First-principles data

BiSbSTe2 in R3m; PET-OMat-S+D3(BJ) (machine-learned potential); single-crystal elastic constant C44 20.93 GPa; ν_VRH 0.311
Ga3In5Te2Se2S4 in P3m1; r2SCAN+D3(BJ)-ATM; V/N 27.6 Å³ per atom
ScGaO3 in R3c, (11-20) surface, 10.3 Å film; HSE06; calculated bandgap 4.85 eV
MgScGaO4 in R3m; revTPSS (remark: doubtful: it includes the strain energy of another functional's geometry); formation energy from the elements -2.73 eV atom⁻¹